{"compound": "CaAgSi3", "space_group": "I4mm", "method": "r2SCAN meta-GGA", "remark": "doubtful", "Drude plasma energy (along c) [eV]": 2.478, "resistivity times mean free path, ρλ (along c) [10⁻¹⁶ Ω m²]": 60.96}
{"compound": "Ti2CuIn", "space_group": "P4/mmm", "method": "HSE06 hybrid DFT", "remark": "doubtful", "net magnetic moment [μB per atom]": 0.5}